DFT results

Calculations on Cr2Nb2Ti2V (C2/m) with r2SCAN yield an average distance from Ti to its 2 nearest neighbors of 2.619 Å and an average distance from V to its 2 nearest neighbors of 2.581 Å.